First-principles data

According to DFT-PBEsol, ScIn2Ga4AlAs8 (space group No. 6) has an E_f of -0.3 eV/atom.

At the MACE-MPA-0 (machine-learned potential) level, silver(I) arsenate (space group No. 161) shows an E_f of -0.8 eV/atom. When Ag3AsO4 (cubic, P-43n) is measured, the formation enthalpy is -634 kJ/mol, or -0.821 eV/atom (298 K).

At the PET-OMat-S (machine-learned potential) level, the titanium tungsten nickel silicide TiWNi2Si2 (space group No. 11) shows an E_f of -0.6 eV/atom.

According to mBEEF, the Ti-Mn-W-Co compound Ti8MnWCo2 (space group No. 12) (remark: doubtful: it includes the strain energy of another functional's geometry) has an E_f of -0.1 eV/atom.

According to hybrid DFT (HSE06), gallium antimonide (space group No. 119) (remark: doubtful: it includes the strain energy of another functional's geometry) has an E_f of 0.0 eV/atom. In experiments on GaSb (ZnS type, F-43m), the formation enthalpy is -41.7 kJ/mol (298 K).

At the SevenNet-l3i5 (machine-learned potential) level, the Fe-Pd-Co-Ni compound Fe6Pd8CoNi (space group No. 65) shows an E_f of -0.1 eV/atom.

According to DFT (LDA), the Fe-Co-Pd compound Fe2Co3Pd2 (space group No. 12) (remark: doubtful: it includes the strain energy of another functional's geometry) has an E_f of 0.1 eV/atom.

According to hybrid DFT (HSE06), the Ca-Mg-Cu compound CaMgCu (space group No. 14) (remark: doubtful: it includes the strain energy of another functional's geometry) has an E_f of -0.1 eV/atom.